Computed values

polar-oriented GaN with Si3N4 overlayers, Ga dangling bond (backed by three N) (charge +1; 1.1 Å into the GaN from the interface at the Ga face (0001) of GaN; nearest its centre are Ga at 0.0 Å, N at 1.9 Å and N at 1.9 Å) in a stack
functional: PBEsol on HSE06 geometries
remark: atoms' shifts narrowly missed their lab check; one small model of the interface
defect-induced initial-state ΔEB(Ga 2p) for one atom at a distance of 0.0 Å from the defect center: 1.22 eV
initial-state contribution to the defect-induced N 1s binding-energy shift ΔEB of an individual atom 1.9 Å from the defect center (algebraically 3rd highest of 3 distinct shifts at that distance): 0.62 eV
defect-induced chemical shift of the nitrogen 1s binding energy (initial state, one atom, 2nd highest value among 3 environments at 1.9 Å from the defect centre): 0.72 eV
change in N 1s binding energy on introducing the defect (initial-state model, single-atom value, highest among 3 kinds of site 1.9 Å from the defect centre): 0.81 eV
defect-induced initial-state ΔEB(N 1s) for one atom at a distance of 2.8 Å from the defect center: 0.55 eV
defect-induced Ga 2p core-level binding energy shift (initial-state approximation, mean of 2 atoms at 2.9 Å from the defect centre, lower-valued of 2 groups there): 0.48 eV

reactant complex of the gas-phase ligand exchange Pt(MeCp)(CH3)3 + AlI3 → Pt(MeCp)(CH3)2I + Al(CH3)I2, singlet
functional: r²SCAN-D4//ωB97X-D3(BJ)
remark: not checked against measurements
enthalpy minus the summed enthalpies of the isolated reactants, all at 298 K: -94.1 kJ mol⁻¹

Al2O3 film on the Al0.25Ga0.75N(0001) substrate, Ga atom (bonded to 3 N at 1.87 Å; 2.4 Å from the defect's centre; 5.9 Å into the Al0.25Ga0.75N from the interface at the Ga face (0001) of Al0.25Ga0.75N) at an N vacancy (charge +3; 6.1 Å into the Al0.25Ga0.75N from the interface at the N face (000-1) of Al0.25Ga0.75N) in a stack
functional: HSE06 ΔSCF
remark: atoms' shifts narrowly missed their lab check; one small model of the interface; the glass has partly ordered
Ga 2p binding energy shift referenced to the average in the interior of defect-free Al0.25Ga0.75N: 2.07 eV

InMe2(OiPr) adsorbed on bare Cu(111), coverage 0.67 per nm², intact
functional: rev-vdW-DF2
remark: the same calculation in r2SCAN+rVV10 missed its lab check; counts from the monomer, though the vapour can be largely dimers; at best metastable, as a reacted form is lower in r2SCAN+rVV10
Ead (negative values indicate attraction to the surface): -1.75 eV

amorphous mixed oxide of indium, gallium and zinc in the atomic proportions 2:1:3, Zn atom (bonded to 4 O and 1 H; to 5 O without the defect; 2.01 Å from the defect) at an O vacancy holding one H (charge +1; as H on metal; the missing O was bonded to 1 In, 2 Ga and 1 Zn; nearest metals Ga at 1.8 Å, Zn at 2.0 Å, Ga at 2.3 Å, In at 2.6 Å and In at 3.3 Å)
functional: r²SCAN
remark: such values missed their lab check; a learned potential made the glass
⁶⁷Zn quadrupolar coupling constant C_Q: 16.1 MHz
electric field gradient asymmetry parameter: 0.54

dissociative electron attachment to gas-phase CoCl2Br yielding CoClBr⁻ + Cl
functional: r²SCAN-D4//ωB97X-D3(BJ)
remark: not checked against measurements
thermodynamic threshold energy at 0 K: 0.00 eV

gas-phase reaction ZrCp2(NMe2)2 → ZrCp2(NMe2) + NMe2
functional: r²SCAN-D4//PBE0-D3(BJ)
remark: not checked against measurements
reaction enthalpy for bond cleavage at 298 K: 265.4 kJ mol⁻¹

rock salt ZnO with Mg on 16.7% of the cation sites, stress-free, one quasi-random Zn40Mg8O48 cell
functional: r²SCAN
remark: not checked against measurements
a lattice parameter: 4.257 angstrom

PtAg3 in #221
functional: r²SCAN + SOC
remark: not checked against measurements
squared Drude plasma energy: 45.0 eV²

wet-chemical scission of the aluminum silicate model compound Al(OH)2(H2O)–OSi(OH)3 at its Al–O bond by aqueous H2O2 along a pathway that conserves the O–O bond, 3 further explicit waters, etchant at 1 mol/L, a path on which the metal first binds the new group
functional: ωB97M-V/C-PCM//B3LYP-D4
remark: this method missed its lab check; includes the metal's uptake of water; the metal may hold too few waters; forms with a further bridge, which can be much lower, were left out
third-intermediate free energy relative to infinitely separated reactants (non-water ligand added to the metal, bond still intact, T = 25 °C): 25.4 kJ mol⁻¹
Gibbs free energy of the fourth transition state (Al-O bond cleavage) relative to the separated reactants at 25 °C: 45.2 kJ mol⁻¹
ΔG of the product complex vs. separated reactants (25 °C): 19.5 kJ mol⁻¹

amorphous HfO2 on amorphous InGaZnO4, O atom (bonded to 1 In at 2.10 Å and 2 Hf at 2.14 to 2.25 Å; 0.4 Å into the amorphous InGaZnO4 from the interface) in a stack
functional: HSE06 ΔSCF
remark: atoms' shifts narrowly missed their lab check; one small model of the interface
O 1s BE shift (reference: mean peak position inside the amorphous InGaZnO4 film): -1.50 eV

zinc-blende GaAs in #216, Rh_Ga defect
functional: r²SCAN with HSE06 band edges
remark: a charge may not be stable
lowest stable defect charge state: -2 e

an isolated pair of neutral F and Lu atoms, lowest electronic state found, spin-unrestricted
functional: scalar-relativistic r²SCAN
Nα − Nβ at R = 0.9 Å: 2
Nα − Nβ at R = 1 Å: 0.00
Nα − Nβ at R = 1.1 Å: 0.00
Nα − Nβ at R = 1.2 Å: 0.00
Nα − Nβ at R = 1.3 Å: 0.00
Nα − Nβ at R = 1.4 Å: 0.00

BaTiO3 ilmenite, stress-free
functional: GGA-PBEsol
remark: not checked against measurements; the ilmenite-type cell's phonons weren't tested
energy above the perovskite phase: 679.5 meV per formula unit

single F atom adsorbed on Mo(110)
functional: transition-state theory on RPBE with r²SCAN+rVV10's prefactor
remark: the same calculation in r2SCAN+rVV10 missed its lab check on barriers; only a scale, as the barrier is under 3 kT
rate constant k_hop(25 °C) per path, easiest direction: 3.2e+12 s⁻¹
rate constant k_hop(100 °C) per path, easiest direction: 3.4e+12 s⁻¹
rate constant k_hop(250 °C) per path, easiest direction: 3.5e+12 s⁻¹
rate constant k_hop(400 °C) per path, easiest direction: 3.7e+12 s⁻¹

second transition state in the aqueous cleavage of the Si-O bond of Si(OH)3-OPO(OH)2 (a cluster model of phosphosilicate glass) by H3PO4, 3 further explicit waters, etchant at 1 mol/L, associative path; at this point: Si-O breaks
functional: B3LYP-D4/C-PCM
r(Si–O_leaving): 2.128 angstrom
magnitude of the unstable-mode frequency: 107 cm-1

a-SiO2 with 1.4 free OH/nm², one impact of a neutral 50 eV Ar atom, incident at 30° from the normal, on a line that passes 1.84 Å from O 1.0 Å below the top and 1.53 Å from O 2.8 Å below the top, slab at 0 K, at the moment of the greatest force on the projectile
functional: r²SCAN molecular dynamics
remark: the slab is thin for this impact; one trajectory, not a mean; a learned potential made the glass
vertical distance of the projectile below the host's top atom (negative above it): 7.64 angstrom

Si(100)-(2×1), with one Cl on each dimer atom, Cl atom (bonded to Si of the surface) of reacted ClF3 (split into Cl (on Si) and 3 × F (on Si)), coverage 0.85 per nm²
functional: r²SCAN ΔSCF on r²SCAN+rVV10 geometries
remark: not checked against measurements; other products may be lower
ΔBE(Cl 2p3/2) vs. gas-phase ClF3 (reference Cl bonded to 3 F): -8.56 eV
Cl 2p3/2 CLS in the initial-state approximation, relative to Cl bonded to 3 F in an isolated ClF3 molecule: -5.52 eV
Cl 2p3/2 BE shift due to final-state effects, referenced to Cl with 3 bonded F neighbors in ClF3 vapor: -3.04 eV

amorphous InGaZnO4 (cooled at 3 K/ps), In atom (bonded to 5 O; to 6 O without the defect; 2.99 Å from the defect) at an O vacancy (charge +2; the missing O was bonded to 1 In, 1 Ga and 2 Zn; nearest metals Zn at 1.8 Å, Zn at 1.8 Å, Ga at 2.7 Å, In at 3.0 Å and Zn at 3.0 Å)
functional: r²SCAN
remark: such values missed their lab check, which had only other elements; a learned potential made the glass; includes a lasting rearrangement of the glass
¹¹⁵In NQCC (C_Q): -283 MHz
electric field gradient asymmetry parameter: 0.53

p(2×2) asymmetric-dimer reconstruction of clean Ge(100), Cl atom (in Cl2HSi; bonded to Si; one of 2 alike) of reacted SiHCl3 (split into Cl2HSi (on Ge) and Cl (on Ge)), coverage 0.78 per nm²
functional: PBEsol ΔSCF on r²SCAN+rVV10 geometries
remark: its lab check passed, but had no case like this; other products may be lower
Cl 2p3/2 binding energy (referenced to the vacuum level of the adsorbate-free surface, calibrated to one measured line): 204.41 eV

AlH3(NMe3) adsorbed on bare Ir(111), coverage 0.98 per nm², intact
functional: r²SCAN+rVV10
remark: at best metastable, as a reacted form is lower in r2SCAN+rVV10
deformation energy of the surface: 0.00 eV
adsorbate deformation energy: 0.05 eV
interaction energy between the distorted adsorbate and distorted surface: -0.52 eV
non-local dispersion part of the adsorption energy: -0.42 eV

clean AlAs(110), reaction InCl(g) → InCl* (adsorption of a growth species), 1.36 nm² cell
functional: r²SCAN+rVV10
shortest bond from the adsorbed In to the surface's As: 2.83 Å
shortest bond from the adsorbed In to the surface's Al: 2.95 Å
shortest bond from the adsorbed Cl to the surface's Al: 2.24 Å

adsorbed Mo cluster of size n = 3 on W(110), lowest flat-lying form
functional: r²SCAN+rVV10
smallest Mo-Mo separation within the cluster: 2.60 angstrom
shortest adsorbate–W(surface) distance: 2.47 angstrom
Bader net charge on the supported cluster (positive = electron-deficient): -0.24 e
net spin magnetisation of the cluster by Hirshfeld partitioning: 0.0 μB
adhesion energy from a single-point free-cluster reference at the supported geometry (positive if bound): 12.96 eV

Al2O3 on As-terminated GaAs(001), O atom (bonded to 2 Al at 1.69 to 1.72 Å with an angle of 122°; 3.7 Å into the amorphous Al2O3 from the interface) in a stack
functional: HSE06 ΔSCF
remark: atoms' shifts narrowly missed their lab check; one small model of the interface
O 1s BE shift (reference: mean peak position inside the amorphous Al2O3 film): -1.76 eV

pristine AlN(10-10), surface Al atom (bonded to 3 N, and to O of the adsorbate; 0.1 Å below the adsorbate-free surface's top heavy atom) beside intact adsorbed H2O2, coverage 1.08 per nm²
functional: HSE06 ΔSCF on r²SCAN+rVV10 geometries
remark: its lab check passed, but had no case like this; at best metastable, as a reacted form is lower
Al 2p3/2 CLS relative to the substrate component: 0.59 eV

ZrB2 in #191, Cu diffusion by exchange with a vacancy, on Zr's site, paired with a vacancy of Zr
functional: PBEsol on r²SCAN geometries
remark: not checked against measurements; may not be converged with the cell's size
solute–vacancy binding energy (positive = attractive): -0.15 eV

gaseous IrOI, name: iodooxoiridium
functional: CCSD(T)//ωB97X-D3(BJ)
remark: not checked against measurements; a ground state's spin is unsure; spin-contaminated
adiabatic electron affinity (AEA): 2.70 eV

amorphous WO3 with 4.1 OH/nm² (model of the native oxide on W), MoO2Cl2 adsorbed on a full inhibitor layer of butanethiol (bound by BuSH + OH* → C4H9S* + H2O; 4.1 per nm²), 1.46 nm² cell
functional: r²SCAN+rVV10
remark: one patch of a glass that a learned potential made
d_min(Mo_molecule–O_surface): 2.50 angstrom
vertical distance of the precursor's Mo above the undisturbed layer's highest heavy atom: -2.2 angstrom
Bader charge of the adsorbate: -0.04 e

elementary step SiCl2CH3* → SiClCH3* + Cl* on the Si-terminated (011) surface of PtSi (axes b < a < c)
functional: RPBE//rev-vdW-DF2
remark: not checked against measurements
ΔrE for separately adsorbed species: -0.05 eV

aqueous reaction CH3COOH + Si(OH)3(OSiF(OH)2) → SiF(OH)2(OC(O)(CH3)) + Si(OH)4, undissociated molecules at 1 mol/L in pure water, no explicit solvent
functional: DLPNO-CCSD(T)/CBS//B3LYP-D4 plus ωB97M-V/SMD solvation
remark: checked against only a few measurements
ΔG_rxn at 25 °C: 30.3 kJ mol⁻¹

free-standing (011) slab of polar orthorhombic (Pca21) Hf0.5Zr0.5O2 with 8 cation layers, polar axis c, Hf and Zr in alternate planes, at -3% biaxial strain, with 1 × (OH⁻ added on the positive face and H⁺ added on the negative face) per 35 Å² cell
functional: HSE06 on r²SCAN+rVV10 geometries
remark: not checked against measurements; sensitive to the arrangement of H; the k-mesh can miss a band edge
χ (bulk CBM, P⁺ surface): 2.27 eV
electron affinity from the bulk CBM at the negative polar surface: 1.18 eV

the gas-phase reaction TaBr5 → TaBr4 + Br
functional: a collision-limit estimate on PBE0-D3(BJ) with Lindemann falloff
remark: not checked against measurements
log10 of the upper limit to the rate constant in s⁻¹ at 300 °C in 100 Pa of N2: -7.9